First-principles data

With r²SCAN, we obtain for wurtzite aluminium phosphide a theoretical bandgap of 2.32 eV. In the lab, AlP (zincblende, F-43m) shows a band gap of 2.45 eV (298 K, indirect).